[HSE06] Rb4MgAs2 in R-3m: calculated energy band gap = 0.9 eV